First-principles data

When YNiAl (space group P-62m, #189) is calculated with DFT-r2SCAN, the room-temperature resistivity is 39 μΩ-cm. When Ni3In2Se2 (space group R-3m) is calculated with DFT-r2SCAN, the room-temperature resistivity is 37 μΩ-cm. When Heusler Rh$_{2}$CuSn (space group Fm-3m, #225) is calculated with DFT-r2SCAN, the room-temperature resistivity is 5 μΩ-cm. When RhIn$_{3}$ (space group P4$_{2}$/mnm, #136) is calculated with DFT-r2SCAN, the room-temperature resistivity is 71 μΩ-cm.